At the r²SCAN+rVV10 level, monoclinic IrSiTe [P2<sub>1</sub>/c, #14] shows a D<sub>calc</sub> of 9.98 g/cm^3 and a cohesive energy of the solid of 5.35 eV atom⁻¹.
According to DFT-HSE06, Cu2BeSiTeS3 [Pc] has a theoretical E<sub>g</sub> (direct) of 3.01 eV and a D<sub>calc</sub> of 4.28 g/cm^3.
At the DFT-HSE06 level, rhombohedral K<sub>8</sub>Gd<sub>8</sub>O<sub>13</sub>N<sub>3</sub>H<sub>3</sub> [R-3m, #166] shows a theoretical energy band gap of 3.86 eV.
According to DFT-r2SCAN, HfW2O8 [P213] has a D<sub>calc</sub> of 5.81 g/cm^3, a decomposition energy (negative if stable) of 40 meV per atom and a cohesive energy of the solid of 6.77 eV atom⁻¹.
At the DFT-r2SCAN level, orthorhombic Pd<sub>38</sub>Zn<sub>6</sub>As [Amm2, #38] shows a V/N of 14.9 Å3/atom.
At the DFT-r2SCAN level, monoclinic Si<sub>3</sub>O<sub>6</sub>S [P2<sub>1</sub>, #4] shows a bulk modulus B of 24 GPa.
According to DFT-r2SCAN, the monoclinic Mg<sub>2</sub>Zn<sub>22</sub>S<sub>23</sub> (100) surface [Pm, #6] has a surface energy γ of 0.55 J m⁻².
At the r²SCAN+rVV10 level, hexagonal Sr<sub>2</sub>BeSi [P6<sub>3</sub>/mmc, #194] (remark: the magnetic order is undecided) shows a maximum magnetic moment on an individual atom of 0.06 μB, a saturation magnetisation μ_0M_s of 0.02 T and a magnitude of the spin polarisation of the Fermi-level density of states of 9 %.
According to DFT-r2SCAN, monoclinic Sb<sub>2</sub>O<sub>3</sub> [P2<sub>1</sub>/m, #11] has a net magnetization of 0.00 μ_B/atom.
At the DFT-r2SCAN level, hexagonal TiMoC<sub>2</sub> [P-6m2, #187] shows a V/N of 10.2 Å3/atom.
According to r²SCAN+U+rVV10, triclinic Cu<sub>19</sub>O<sub>20</sub> [P-1, #2] has an enthalpy of formation of -0.76 eV atom⁻¹.
According to DFT-HSE06, AcCu8In7O16 [C2/m] has an enthalpy of formation of -1.33 eV atom⁻¹.